Computed values

formula & symmetry & method & result \\
\hline
Cs$_{2}$CrPu$_{3}$O$_{12}$ & C2/m & r²SCAN+U & magnetic polarization J 0.30 T \\
LiBiMgBr6 & P-31c & r²SCAN+rVV10 & d$_{NN}$(Mg–Br) 2.68 Å; d$_{NN}$(Li–Br) 2.79 Å; d$_{NN}$(Bi–Br) 2.86 Å \\
GaI & I4/mmm & r²SCAN+rVV10 shifted to the HSE06 gap & computed absorption onset relative to the band gap 0.73 eV; direct optical absorption onset E$_{onset}$ at 10 μm⁻¹ 2.79 eV; 589 nm absorption coefficient due to k-conserving transitions 0.11 per μm; ideal solar cell efficiency for a 0.5 μm thick absorber with direct absorption only 11.7 % \\
ordered Cd$_{0.5}$Zn$_{0.5}$Te & P$\bar{4}$m2 & r²SCAN+rVV10 & pressure coefficient of the band gap dE_g/dP 80.1 meV/GPa; computed derivative of the band gap with respect to ln V -3.78 eV; computed logarithmic volume derivative of the minimum direct bandgap -3.78 eV; inverse volume compressibility 47.2 GPa \\
NbZn$_{13}$ & C2/m & DFT (r2SCAN) & (ρλ)_max (worst transport axis) 42.3 ×10⁻¹⁶ Ω m² \\
YNiAl$_{6}$ & P4/mmm & DFT (r2SCAN) & 400–700 nm absorption cross section per volume of a sphere in water in the small-particle limit 11 μm²/μm³; 700–1350 nm absorption cross section per volume of a sphere in water in the small-particle limit 4.4 μm²/μm³ \\
Ca2RhAu3Ge4 & P-4m2 & DFT (r2SCAN) & N_3d(E$_{F}$) of Ca in states/(eV·Ca atom) 0.36; N_4d(E$_{F}$) of Rh in states/(eV·Rh atom) 1.22; N_5d(E$_{F}$) of Au in states/(eV·Au atom) 0.15; N_4s(E$_{F}$) of Ge in states/(eV·Ge atom) 0.077; N_4p(E$_{F}$) of Ge in states/(eV·Ge atom) 0.49 \\
Sr$_{2}$Cu$_{2}$FeAlO$_{7}$ & Ima2 & r²SCAN+U & elastic tensor component C$_{44}$ 53.2 GPa; elastic tensor component C$_{55}$ 45.5 GPa; elastic tensor component C$_{66}$ 45.0 GPa \\
BaZn2(BO3)2 & P212121 & DFT (r2SCAN) & shear elastic modulus 24.8 GPa; Young's modulus E 67.1 GPa; Poisson ratio (ν) 0.36; theoretical density 4.61 g/cm3; inverse volume compressibility 73.3 GPa; elastic anisotropy (universal index) 1.6 \\
NbFeIrPt & I-4m2 & DFT (r2SCAN) & Bader partial charge averaged over Nb sites 1.50 e; Bader partial charge averaged over Fe sites 0.48 e; Bader partial charge averaged over Ir sites -0.97 e; Bader partial charge averaged over Pt sites -1.01 e \\
Sr$_{8}$As$_{2}$P$_{3}$ & Cmmm & r²SCAN+rVV10 & average volume per atom 32 Å3/atom \\
ordered UOI$_{0.5}$Br$_{0.5}$ & P4mm & hybrid DFT (HSE06) & computed E$_{gap}$ 1.9 eV \\
Y$_{3}$RhPt$_{2}$ZnSn$_{2}$ & Amm2 & DFT (r2SCAN) & wavelength of the reflectance dip 740 nm; R$_{min}$ at the reflectivity dip 43 % \\
Au4Ga4Sn3 & Immm & DFT (r2SCAN) & 400–700 nm absorption cross section per volume of a sphere in water in the small-particle limit 7.3 μm²/μm³; 700–1350 nm absorption cross section per volume of a sphere in water in the small-particle limit 1.9 μm²/μm³ \\
TiRh$_{3}$Zn$_{2}$ & P4/mmm & DFT (r2SCAN) & EFG V$_{zz}$ (Ti) 1.47 ×10²¹ V/m²; η$_{Q}$(Ti) 0.00; magnitude of the Ti quadrupole coupling constant 8.76 MHz; highest-frequency Ti NQR line 1.88 MHz; EFG V$_{zz}$ (Zn) -0.23 ×10²¹ V/m²; η$_{Q}$(Zn) 0.00 \\
Cs$_{2}$SbBr$_{5}$ & I4mm & r²SCAN+rVV10 shifted to the HSE06 gap & ordinary index n$_{o}$ at 589 nm (E ⊥ c) 2.08; RI at 589 nm (along c) 1.87 \\